DFT results

At the PET-MAD-S 1.6 (machine-learned potential) level, a 2D sheet of GaTe shows a lowest q = 0 optical phonon frequency ν_opt (minus sign if imaginary) of 44.73 cm⁻¹.
According to SevenNet-0 (machine-learned potential), Mg₃SSe₂ [P3m1] has a lowest q = 0 optical phonon frequency ν_opt (minus sign if imaginary) of 50.70 cm⁻¹.
According to PBEsol, ordered Ba₀.₅Ca₀.₅Mg₂As₂ [P2/m] ((001) in-plane biaxial strain of -0.8%) has a lowest q = 0 optical phonon frequency ν_opt (minus sign if imaginary) of 86.55 cm⁻¹.
At the GFN1-xTB (tight binding) level, zinc-blende CuCl [F-43m] (+4.5% uniaxial strain along [110]) shows a lowest q = 0 optical phonon frequency ν_opt (minus sign if imaginary) of 206.6 cm⁻¹.
According to GFN1-xTB (tight binding), Co₃IrSi₄ [R3] has a lowest q = 0 optical phonon frequency ν_opt (minus sign if imaginary) of 123.8 cm⁻¹.
At the PET-OMat-S (machine-learned potential) level, Cu₃Ni₃Sn₂ [R-3m] shows a lowest q = 0 optical phonon frequency ν_opt (minus sign if imaginary) of 56.89 cm⁻¹.
At the r2SCAN level, Si₅Sn [P3m1] shows a lowest q = 0 optical phonon frequency ν_opt (minus sign if imaginary) of 72.32 cm⁻¹.
According to PBE+D3(BJ), CuSe [P4/nmm] (+1.6% [110] uniaxial strain, lateral dimensions fixed) has a lowest q = 0 optical phonon frequency ν_opt (minus sign if imaginary) of 104.6 cm⁻¹.
According to GFN1-xTB (tight binding), Al₅GaP₅Sb [Cm] has a lowest q = 0 optical phonon frequency ν_opt (minus sign if imaginary) of 39.31 cm⁻¹.
According to PBEsol, AlGa₃In₂N₆ [P31m] has a lowest q = 0 optical phonon frequency ν_opt (minus sign if imaginary) of 116.8 cm⁻¹.
According to PBE, AgO₂Sc [R-3m] (using the AgInO₂ cell parameters) has a lowest q = 0 optical phonon frequency ν_opt (minus sign if imaginary) of 92.93 cm⁻¹.
According to PBEsol, NbP [I4₁md] ((110) biaxial strain, ε∥ = -3%, ε⊥ = 0) has a lowest q = 0 optical phonon frequency ν_opt (minus sign if imaginary) of 197.6 cm⁻¹.